Calculated properties

Task: estimate the r2SCAN+SOC result for the (010) surface of WMo (Amm2) (6.7 Å film).
Answer: calculated band gap 0.0 eV

Task: estimate the optB88-vdW result for AlB2P2As (Cmc21).
Answer: calculated widest gap near the Fermi level 0.415 eV and calculated gap between filled and empty levels 0.415 eV

Task: estimate the DFT-r2SCAN result for a neutral N interstitial (N_i) in C15 LuRh2 (24 atoms/cell).
Answer: largest shift of a host atom 0.392 Å

Q: What does N12 give for IrCu2In3 (C2/m)?
A: The density of states within about 0.4 eV of the Fermi level is 0.327 states/eV per atom.

Task: estimate the DFT-PBEsol result for BaSc2HfO6 (Pmc21).
Answer: bulk modulus 165 GPa

Q: What does DFT (LDA) give for Sn substituting for Pd in ZrPdSi (Pnma) (1 in 8) (remark: doubtful: it includes the strain energy of another functional's geometry)?
A: The substitution energy is 2.6 eV.

Q: What does PET-OMat-S (machine-learned potential) give for HfZr2NbN4 (P4/mmm)?
A: The lowest optical phonon at the zone centre (negative if imaginary) is 108.4 cm⁻¹.

Q: What does BLYP give for Ba replacing Y (BaY) in β-YDS (C2/m) (1/6 substitution) (remark: doubtful: it includes the strain energy of another functional's geometry)?
A: The substitution energy is 4.2 eV.

Task: estimate the DFT (LDA) result for a neutral vacant Pt site (VPt) in Sc3Ru2Pt (P-3m1) (36 atoms/cell).
Answer: density of states within about 0.4 eV of the Fermi level 0.525 states/eV per atom

Task: estimate the TPSSh result for a neutral vacant P site (VP) (site 1 of 2) in K2P3 (Fddd) (40 atoms/cell) (remark: doubtful).
Answer: calculated widest gap near the Fermi level 0.864 eV

Q: What does vdW-DF2 give for Mg replacing In (MgIn) in Hf2Nb2In (I4/mmm) (1/5 substitution)?
A: The density of states within about 0.4 eV of the Fermi level is 0.914 states/eV per atom.

Task: estimate the DFT-PBEsol result for N replacing O (NO) in La3AlO (Pm-3m) (1/8 substitution).
Answer: density of states within about 0.4 eV of the Fermi level 0.646 states/eV per atom

Task: estimate the optPBE-vdW result for ordered Mg0.4Cd0.6Se0.4Te0.6 (I-4m2).
Answer: mean electron mass 0.12 m_e

Q: What does DFT-HSE06 give for the (100) facet of BaGa4 (I4/mmm) (13.6-Å-thick slab) (remark: doubtful)?
A: The density of states within about 0.2 eV of the Fermi level is 0.368 states/eV per atom.

Task: estimate the DFT-r2SCAN result for K2Ag2TiS4 (P1).
Answer: lattice constant a 7.381 Å, lattice constant b 8.193 Å, lattice constant c 8.321 Å, density 3.424 g/cm³, mean distance to the nearest neighbour 2.523 Å and mean distance from Ag to its 3 nearest neighbours 2.556 Å

Task: estimate the PET-MAD-S 1.6 (machine-learned potential) result for a neutral Se-on-S antisite (SeS) (site 1 of 2) in Sc4AuSeS2 (P2/m) (32-atom cell, chemical potentials of the pure elements).
Answer: defect formation energy 0.7 eV

Task: estimate the DFT-HSE06 result for the (11-20) surface of Ba3SrPt3 (R-3) (9.3 Å film) (remark: doubtful: it includes the strain energy of another functional's geometry).
Answer: surface energy 0.5 J/m2

Q: What does DFT-HSE06 give for the (101) surface of MgTi2Pt2 (P4/mbm) (9.6 Å film) (remark: doubtful: it includes the strain energy of another functional's geometry)?
A: The surface energy is 1.8 J/m2.

Experimentally, Cu2Al (phase not stated) has a formation enthalpy of -16.5 kcal/mol (298 K).
Q: What does DFT-PBEsol give for Cu2Al (P-3m1)?
A: The energy of formation is -0.2 eV/atom.

Task: estimate the HSEsol result for the (11-20) facet of KZnSb (P-6m2) (6.7-Å-thick slab).
Answer: electron affinity 2.9 eV

Task: estimate the DFT-PBEsol result for CoCu3Al4 (P4/mmm).
Answer: volume 12 Å³/atom

Task: estimate the DFT-HSE06 result for the (100) facet of Rh2PtIn (I4/mmm) (4.0-Å-thick slab).
Answer: work function 4.8 eV

Q: What does PET-OMat-S (machine-learned potential) give for Hf4GeSi (P4/mcc)?
A: The bulk modulus is 134 GPa.

Q: What does DFT-r2SCAN give for the (010) facet of Zr4Ta2C5 (C2/m) (9.7-Å-thick slab)?
A: The work function is 3.2 eV.